DFT results

monoclinic HfO2 (P21/c), interstitial N, net spin 1 μB at charge -2 and 0 μB at charge -3 by HSE06 (remark: one charge is never the lowest (negative U); the same atoms are lower as another defect; such values missed their lab check) → spectral width of the emission at T = 0 K (e⁻ capture, initial q = -2) 0.46 eV